DFT results

We ran r2SCAN+rVV10 on TlPd₂Se₃ in P-3m1 and found that its magnetic moment per atom is 0.0 μ_B/atom. When BaTiO3 (P4mm) is measured, the band gap is 3.3 eV (perovskite, approximate). When tetragonal perovskite BaTiO₃ is calculated with hybrid DFT (HSE06), the computed energy gap is 3.3 eV. We ran DFT (r2SCAN) on Be2SeS in P-4m2 and found that its modulus of rigidity (G) is 63 GPa and its Young's modulus (Y) is 153 GPa. We ran DFT (r2SCAN) on BaScInWO₆ in F-43m and found that its volume per atom is 14 Å³ per atom. We ran r2SCAN with independent particles and HSE06's gap, at long wavelengths on schiavinatoite (NbBO₄) (gap: HSE06, wavelength: 400, thickness: 500) and found that its independent-particle refractive index in the long-wavelength limit is 2.23 and its static birefringence Δn (IPA) is 0.075. We ran DFT (r2SCAN) on Li₂BeTe₂ in I-42d and found that its calculated density is 4.26 g/cc, its formation energy with respect to competing phases is 77 meV atom⁻¹ and its cohesive energy per atom is 3.13 eV per atom. We ran DFT (r2SCAN) on the ordered Ga₀.₅Al₀.₅Sb(112) surface in P-4m2 and found that its surface energy is 0.6 J/m². We ran DFT (r2SCAN) on the ordered BeTe₀.₅Se₀.₅(120) surface in Pna2₁ and found that its surface energy is 0.4 J/m². We ran DFT (r2SCAN) on HgSi₁₈C₁₈ in P-3m1 and found that its computed energy gap is 0.0 eV. When Pd₂TiO₆ in P2₁/m is calculated with hybrid DFT (HSE06), the computed minimum direct energy gap is 2.62 eV. When Sb (R-3m) is measured, the work function is 4.63 eV. We ran r2SCAN+rVV10 on the rhombohedral Sb(0001) surface and found that its workfunction is 4.3 eV. When TaBO4 in I41/amd (temperature: 300, mass of: B, mass: 27.0) is calculated with Boltzmann equation in r2SCAN, with B's mass set to 27, the Tr(κph)/3 at T = 300 K from the phonon Boltzmann equation at the r2SCAN level, with one atomic species assigned a different mass is 40.13 W/(m·K), the r2SCAN Boltzmann-transport lattice thermal conductivity κl along the best-conducting direction at 300 K after mass substitution on one element is 45.07 W/(m·K), the smallest principal component of the lattice thermal conductivity tensor at 300 K from the Boltzmann transport equation with r²SCAN and a modified mass for one element is 37.65 W/(m·K), the κ_lat anisotropy ratio (max/min) at 300 K from the r2SCAN phonon BTE with mass substitution on a single element is 1.20, the isotopically pure average lattice thermal conductivity at 300 K (r2SCAN, BTE, one element's mass changed) is 40.37 W/(m·K) and the average frequency-normalised phonon broadening at 300 K from Boltzmann transport in r2SCAN with a modified mass for one element is 0.66 %.